Calculated properties

Compound  Space group  Case  Theory  Density of states within about 0.2 eV of the Fermi level [states/eV per atom]
rhombohedral Ag5Al2 (10-11)  R-3m  7.5 Å film  DFT-PBEsol  0.384
orthorhombic BaSrAl2  Cmcm  -  DFT (LDA)  0.580